Simulation summary

Task: estimate the PBEsol result for BaTiO2S (space group Pmm2, no. 25) (-0.8% biaxial strain in the (010) plane).
Answer: longest center-to-vertex distance in the Ba coordination polyhedron 3.141 angstrom and lattice strain Δd/d_0 of the (010) planes 0.269 %

Q: What does PBE give for BaNCSCl (space group P2_1/m, no. 11) (+1.5% uniaxial strain along [010])?
A: The longest center-to-vertex distance in the Ba coordination polyhedron is 3.679 angstrom and the average transverse strain is -0.620 %.

Q: What does PBE give for BST50 (space group Pm, no. 6) (+1.2% biaxial strain in the (001) plane)?
A: The longest center-to-vertex distance in the Ba coordination polyhedron is 2.992 angstrom and the lattice strain Δd/d_0 of the (001) planes is -1.679 %.

Task: estimate the PBEsol result for barium titanate (space group Amm2, no. 38) (+3% biaxial strain in the (001) plane).
Answer: longest center-to-vertex distance in the Ba coordination polyhedron 2.913 angstrom and lattice strain Δd/d_0 of the (001) planes -1.313 %

Task: estimate the PBEsol result for BaO6BrCl (space group Cc, no. 9) (+0.8% biaxial strain in the (010) plane).
Answer: longest center-to-vertex distance in the Ba coordination polyhedron 2.989 angstrom and lattice strain Δd/d_0 of the (010) planes -1.224 %

Task: estimate the PBEsol result for BaSr2Ti3O9 (space group Cmmm, no. 65) (-1% biaxial strain in the (001) plane).
Answer: longest center-to-vertex distance in the Ba coordination polyhedron 2.804 angstrom and lattice strain Δd/d_0 of the (001) planes 0.650 %

Q: What does PBE give for BaAu2PbO4 (space group C2/m) (+0.75% biaxial strain in the (001) plane)?
A: The longest center-to-vertex distance in the Ba coordination polyhedron is 2.781 angstrom and the lattice strain Δd/d_0 of the (001) planes is -0.769 %.

Task: estimate the PBEsol result for barium zirconate (space group I4/mcm, no. 140) (remark: doubtful).
Answer: longest center-to-vertex distance in the Ba coordination polyhedron 3.065 angstrom

Q: What does PBE give for Ba4GaTaO8 (space group C2/m) (+2.4% uniaxial strain along [100])?
A: The longest center-to-vertex distance in the Ba coordination polyhedron is 3.013 angstrom and the average transverse strain is -0.690 %.

Q: What does PBE give for Ba4BiAs (space group Cmcm)?
A: The longest center-to-vertex distance in the Ba coordination polyhedron is 4.373 angstrom.

Q: What does r2SCAN give for BaFe2P2O8 (space group P-1) (+2.4% uniaxial strain along [010])?
A: The longest center-to-vertex distance in the Ba coordination polyhedron is 3.584 angstrom and the average transverse strain is -1.147 %.

Task: estimate the PBE result for Ba2In2O5 (space group Ima2) (+1% uniaxial strain along [001]).
Answer: longest center-to-vertex distance in the Ba coordination polyhedron 2.905 angstrom and average transverse strain -0.273 %